DFT results

At the PBE level, AgAl (space group Pmmn) (with -1.2% equibiaxial strain applied parallel to (010)) shows a lattice constant a of 3.062 Å, a lattice constant b of 3.981 Å and a lattice constant c of 5.463 Å. At the PBEsol level, Bi substituting for Sn (next to 4 S and 2 Se) in Sn4S5Se3 (space group Cm) (12.5% Bi) shows a lattice constant a of 12.71 Å, a lattice constant b of 7.550 Å, a lattice constant c of 7.468 Å, a mean distance from the doped site to its 6 nearest neighbours of 2.764 Å and a change in volume per atom of 1.665 %. At the PBEsol level, a copper atom occupying a cobalt lattice site in Co3NiSi8 (space group Pm-3m) (site fraction 1/6) shows a lattice constant a of 5.342 Å, a mean distance from the doped site to its 8 nearest neighbours of 2.378 Å and a change in volume per atom of 1.323 %. At the PBEsol level, Ta2ZnSi (space group Pmmm) shows a lattice constant a of 2.804 Å, a lattice constant b of 3.891 Å, a lattice constant c of 5.627 Å, a density of 12.32 g/cm³, a mean distance to the nearest neighbour of 2.773 Å and a mean distance from Ta to its 12 nearest neighbours of 2.790 Å. At the r2SCAN level, a cerium atom occupying a silicon lattice site (site 2 of 5) in Si5GeN8 (space group Cc) (site fraction 1/10) shows a lattice constant a of 7.939 Å, a lattice constant b of 13.91 Å, a lattice constant c of 5.723 Å, a mean distance from the doped site to its 4 nearest neighbours of 2.174 Å and a change in volume per atom of 5.107 %. Measurements on HgS (phase not stated) find a density of 8.1 g/cm³. At the PBE level, mercuric sulfide (HgS) (space group P6_3mc) shows a lattice constant a of 4.243 Å, a lattice constant c of 13.86 Å, a density of 7.152 g/cm³, a mean distance to the nearest neighbour of 2.597 Å and a shortest distance between two atoms of 2.596 Å. According to PBEsol, As substituting for Si in Pt2GeSi (space group P21/m) (1 in 8) has a lattice constant a of 5.682 Å, a lattice constant b of 3.667 Å, a lattice constant c of 6.031 Å, a mean distance from the doped site to its 8 nearest neighbours of 2.698 Å and a change in volume per atom of 0.986 %. According to PBE, a (001) thin film of PdAg2 (≈9-Å-thick layer, film plane {110} in the underlying cubic frame) has a lattice constant a of 2.903 Å, a lattice constant b of 4.031 Å, a mean distance to the nearest neighbour of 2.818 Å and a height between the outermost atoms of 7.081 Å.